crystal, symmetry, functional, formation energy per atom [eV/atom], measured
SnGe2S5, #92, r2SCAN+rVV10, -0.41, -
Co4Sr10N9, #85, DFT-r2SCAN, -0.63, -
CsCl-type nickel monosilicide, -, DFT-r2SCAN, -0.24, NiSi (Pnma): formation enthalpy -20.6 kcal/mol (298 K)
AlIn2P3, #119, DFT-r2SCAN, -0.48, -